Calculated properties

EAM (force field) predicts that the Ti-Ag-Al compound TiAgAl$_{6}$ (P4/mmm) (remark: without LO-TO splitting) has a top optical phonon of 282 cm⁻¹. PET-OMAD-S (machine-learned potential) predicts that GaAl$_{3}$PN$_{2}$As (Pm) has a highest zone-centre vibration of the computed cell of 676.3 cm⁻¹ and an energy of mixing from GaAl3N3As and GaAl3P3As in the Pm structure of 11.32 meV/atom. r2SCAN predicts that the Sc-Ti-Fe-Re compound ScTiFe$_{2}$Re$_{2}$ (Imm2) (remark: doubtful) has a mean distance from Re to its 6 nearest neighbours of 2.539 Å. LDA gives LiIO3 (Pmn21) a hole mass (harmonic mean over directions) of 1.679 m_e. PBEsol gives CaAgI5Br (P1) (remark: without LO-TO splitting) a top optical phonon of 191 cm⁻¹. SOGGA gives ordered Sn$_{0.6}$Ge$_{0.4}$S$_{2}$ (P-3m1) a mean electron mass of 0.52 electron masses. r2SCAN gives nickel oxide (Cmcm) a highest zone-centre vibration of the computed cell of 528.2 cm⁻¹ and a largest spin moment on one atom of 1.610 μB. In the lab, NiO (Fm-3m) shows an ordered moment of 2 μB (for Ni, bulk). PBEsol predicts that MoFe5 (C2/m) has a longitudinal speed of sound in a polycrystal of 6.287 km/s, a transverse speed of sound in a polycrystal of 3.273 km/s and an elastic Debye temperature of 481.1 K. PET-OMAD-S (machine-learned potential) gives ordered Ba$_{0.75}$Ca$_{0.25}$ (Pmm2) a volume of 53.2 Å³ per atom. PBEsol gives IST (Immm) (pressurized to 0.5 GPa) (remark: without LO-TO splitting) a top optical phonon of 132 cm⁻¹. TM gives ordered WGe$_{0.2}$Si$_{0.8}$ (P4/mmm) (remark: doubtful: it includes the strain energy of another functional's geometry) an energy of formation of 0.05 eV per atom. PBEsol gives CsScS2 (P63/mmc) (-1.5% uniaxial strain along [1-100]) an energy relative to the unstrained cell of 1.372 meV/atom and a uniaxial stress, positive in tension of -1.122 GPa. PBEsol+DMFT predicts that C40 CrSi2 (P6222) has a largest lasting moment of a d shell in the paramagnet of 0.063 μB and a largest instantaneous moment of a d shell of 1.807 μB. WC predicts that the Zr-Ir-Zn compound ZrIr$_{2}$Zn (P4/mmm) (+0.75% (110) biaxial strain) has a density of states within about 0.2 eV of the Fermi level of 0.231 states/eV per atom and a mean Fermi velocity of 5.659 10⁵ m/s. r2SCAN predicts that ordered In$_{0.25}$Ga$_{0.75}$P$_{0.75}$As$_{0.25}$ (Amm2) (uniaxially strained by +1% along [001]) has an energy relative to the unstrained cell of 0.608 meV/atom and a uniaxial stress, positive in tension of 0.886 GPa. LMBJ predicts that ordered Cd$_{0.5}$Zn$_{0.5}$S$_{0.75}$Se$_{0.25}$ (Pmm2) has a mean electron mass of 0.24 electron masses.